When the (010) facet of PbSn5Te6 [C2/m, monoclinic] (film thickness 13.4 Å) is calculated with HSE, the ionization energy is 4.75 eV.